With r2SCAN+rVV10, we obtain for rhombohedral Tl₃Pr₃HfS₈ (space group #166) a nearest neighbours (Hf–S) of 2.59 Å, a nearest neighbours (Pr–S) of 2.83 Å and a nearest neighbours (Tl–S) of 3.20 Å. Calculations on Ni5Ga4Al (space group P4/mmm) with DFT (r2SCAN) yield a nearest neighbours (Ni–Al) of 2.48 Å and a nearest neighbours (Ni–Ga) of 2.49 Å. With DFT (r2SCAN), we obtain for monoclinic YCoSn (space group #12) a nearest neighbours (Co–Sn) of 2.51 Å and a nearest neighbours (Y–Co) of 2.66 Å. Calculations on orthorhombic Ag₈Ga₂Sn (space group #44) with DFT (r2SCAN) yield a nearest neighbours (Ag–Ga) of 2.64 Å, a nearest neighbours (Ag–Ag) of 2.81 Å and a nearest neighbours (Ag–Sn) of 2.86 Å. Calculations on trigonal V₄Cr₂Mn₃ (space group #164) with DFT (r2SCAN) yield a nearest neighbours (V–Mn) of 2.52 Å, a nearest neighbours (V–V) of 2.53 Å and a nearest neighbours (V–Cr) of 2.55 Å. With DFT (r2SCAN), we obtain for CaCN2 (space group Pnma) a nearest neighbours (C–N) of 1.23 Å and a nearest neighbours (Ca–N) of 2.44 Å. Calculations on tetragonal RbK₂AsO₄ (space group #121) with DFT (r2SCAN) yield a nearest neighbours (As–O) of 1.70 Å, a nearest neighbours (K–O) of 2.60 Å and a nearest neighbours (Rb–O) of 3.09 Å. With DFT (r2SCAN), we obtain for SrLaNi2Sn4 (space group Amm2) a nearest neighbours (Ni–Sn) of 2.47 Å, a nearest neighbours (La–Sn) of 3.41 Å and a nearest neighbours (Sr–Sn) of 3.41 Å.